compound, symmetry, case, method, result
Ti4CrCN4, R-3m, "neutral H interstitial, 40-atom cell", r2SCAN meta-GGA, D(E) averaged from about 0.4 eV below to about 0.4 eV above E_F 0.353 states/eV per atom; spin polarisation in the vicinity of the Fermi level -9.31 %; total magnetization of the cell 8.572 μB; highest spin magnetic moment among all atomic sites 2.360 μB
CaCu₃Ge₄O₁₂, Im-3, -, PBEsol+U, net spin moment 0.1 μ_B/atom
Sc₃SeSi, -, "(100) surface slab, thickness ≈ 15 Å, indices referred to the ordered cell, Ga substituted for the outermost Sc", HSE06 hybrid DFT, calculated band gap 0.0 eV
Mg2GeSiAs4, I-4, -, DFT (PBEsol), bulk elastic modulus 60 GPa